First-principles data

ScIn$_{2}$GaO$_{6}$ in R3 by LDA (remark: doubtful: it includes the strain energy of another functional's geometry) -> formation energy referenced to the R3 phases of ScIn$_{3}$O$_{6}$ and ScGa$_{3}$O$_{6}$ 16.27 meV per atom